Computed values

Compound	Case	Functional	Remark	Uncorrected energy cost of creating a vacancy, taking O$_{2}$ at 0 K as the reference state [eV]
Ru/o-ZrO$_{2}$/Ru stack in short circuit ((111)-oriented Pca2_1 film, (0001)-oriented metal)	6 cation planes thick, hcp Ru strained to fit the film, abrupt single-domain model, polarization counted from cubic fluorite, polarized from bottom to top, with one O vacancy just above cation plane 5 from the bottom (by its place in the cubic fluorite), on a site that is fourfold in the bulk, one per 46 Å², neutral cell	PBEsol on r2SCAN+rVV10 geometries	not checked against measurements	5.49